crystal, space group, system, theory, remark, hole mass (harmonic mean over directions) [m_e], observed
SNAS (Sr3Al3Si2NbO14), -, -, GGA-PBEsol, doubtful, 2.866, -
Ga5AlN4P2, R3, -, r²SCAN, -, 0.487, -
trigonal Se, P3121, -, r2SCAN+D3(BJ), -, 0.392, "hole mass = 1.4 m_e (trigonal, density-of-states)"
Cl1 O1 Yb1, #166, -3% [11-20] uniaxial strain, LAK, 4f levels left out, 1.983, -